Simulation summary

Calculations on a Br-on-Se substitution (Br<sub>Se</sub>) in Cu<sub>2</sub>HgSnSe<sub>2</sub>Te<sub>2</sub> [C2] (1 in every 8 substituted) with PET-MAD-S 1.6 (machine-learned potential) yield a ΔE<sub>sub</sub> of 0.13 eV.
With LDA, we obtain for a neutral F interstitial in Ga5AlN6 [Pmm2] (48-atom cell, from the pure elements) (remark: doubtful: it includes the strain energy of another functional's geometry) a defect formation energy of 0.52 eV.
With r2SCAN+SOC, we obtain for a vanadium-on-Si substitution in TaSi<sub>2</sub> (tantalum silicide) [P3<sub>1</sub>12] (1 in every 18 substituted) a ΔE<sub>sub</sub> of 1.24 eV.
With OFR2, we obtain for a neutral native Ca interstitial (Ca<sub>i</sub>) in SrCaGa<sub>4</sub>O<sub>8</sub> (strontium calcium gallium oxide) [Imm2] (28-atom cell, μ<sub>i</sub> = μ<sub>i</sub>(pure element)) (remark: doubtful: it includes the strain energy of another functional's geometry) a defect formation energy of -0.94 eV.
With HSEsol, we obtain for Sr<sub>2</sub>GdO<sub>4</sub> (strontium gadolinium oxide) [Pbam] a largest on-site spin moment of 6.818 μ_B.
Calculations on intermetallic Ba<sub>2</sub>PtGa(11-20) [R3m] (9.0 Å slab) with PBEsol yield a work function of 2.67 eV.
With r2SCAN, we obtain for intermetallic Mn<sub>2</sub>Au<sub>3</sub>Al [P4mm] a heat of formation of -0.32 eV/atom.
With PBEsol, we obtain for In<sub>3</sub>AlN<sub>2</sub>As<sub>2</sub>(010) [Cm] (5.5 Å slab) an IP of 4.99 eV.
With SevenNet-0 (machine-learned potential), we obtain for Zn<sub>2</sub>InSb<sub>2</sub> (zinc indium antimonide) [P-3m1] a volume of 27.4 Å^3/atom.
Calculations on intermetallic MgZrCo(110) [Cmcm] (12.4 Å slab) with vdW-DF-cx yield a work function of 2.25 eV.
Calculations on a (110)-cut slab of intermetallic Rh<sub>5</sub>CoAl<sub>4</sub> (~8 Å thick, outermost Al replaced by Ga) with HSE06 yield a calculated band gap E<sub>g</sub> of 0.00 eV.
Calculations on orthorhombic Cd4Hg2SeSTe4 [C222] with revTPSS (remark: doubtful: the gap is so narrow that the bands may be crossed or inverted) yield a calculated band gap E<sub>g</sub> of 0.14 eV.
With PBEsol, we obtain for HgAsP [R3m] a lowest ω<sub>opt</sub>(Γ) (< 0 if imaginary) of 19.54 1/cm.
With PBEsol, we obtain for SrInGaO<sub>4</sub> (strontium indium gallium oxide) [Imma] a heat of formation of -2.04 eV/atom.
Calculations on intermetallic TiNbMnRu(110) [P4mm] (6.4 Å slab) with PET-OMat-S (machine-learned potential) yield a surface energy σ of 2.49 J/m^2.
With r2SCAN, we obtain for KNO<sub>2</sub>(001) [P2<sub>1</sub>/c] (6.7 Å slab) a calculated band gap E<sub>g</sub> of 3.05 eV.
With PBEsol+DMFT, we obtain for intermetallic ScRhAu<sub>2</sub>(100) [I-4m2] (6.1 Å slab) a calculated band gap E<sub>g</sub> of 0.00 eV.
Calculations on a neutral vacancy on the H sublattice (V<sub>H</sub>) (site 2 of 2) in CsH<sub>4</sub>MnO<sub>2</sub>F<sub>4</sub> [C2/c] (24-atom supercell) with DD-RSH-CAM (remark: doubtful) yield a calculated maximum gap around the Fermi energy of 7.272 eV.
Calculations on intermetallic Y<sub>2</sub>Pt<sub>3</sub>Cu(10-10) [P6<sub>3</sub>/mmc] (14.1 Å slab) with r2SCAN yield a mean nearest-neighbour distance of 2.723 Å, a height difference between the highest and lowest nuclei in the film of 12.76 Å and a closest atom–atom distance of 2.578 Å.
With HSE06, we obtain for Co<sub>21</sub>Ga<sub>2</sub>B<sub>6</sub> (cobalt gallium boride) [Fm-3m] (remark: doubtful: the cells may be in different spin or electronic states, so their differences needn't come from the stated change) a density of states within about 0.4 eV of the Fermi energy of 0.290 states/eV per atom, a spin polarization around the Fermi energy of -38.75 % and a largest on-site spin moment of 2.262 μ_B.
Calculations on the (001) surface of SrY<sub>2</sub>F<sub>8</sub> (strontium yttrium fluoride) [C2] (10.3 Å slab) with TM (remark: doubtful: it includes the strain energy of another functional's geometry) yield a surface energy σ of 0.75 J/m^2.
Calculations on Bi substituting for Sb (site 2 of 3) in Co4AsSb3 [Pmm2] (1 in 12) with PBEsol yield a density of states within about 0.4 eV of the Fermi energy of 0.715 states/eV per atom.
With HSE06, we obtain for an As-on-vanadium substitution (As<sub>V</sub>) (5-fold site) in V<sub>2</sub>O<sub>5</sub> (vanadium oxide) [P-1] (1 in every 8 substituted) (remark: doubtful: it includes the strain energy of another functional's geometry) a ΔE<sub>sub</sub> of 5.28 eV.
With r2SCAN+D3(BJ), we obtain for a neutral Te antisite on the Se site (Te<sub>Se</sub>) (site 3 of 3) in a sheet of Pt<sub>2</sub>Se<sub>3</sub>Te (24-atom cell, μ<sub>i</sub> = μ<sub>i</sub>(pure element)) a defect formation energy of 0.04 eV.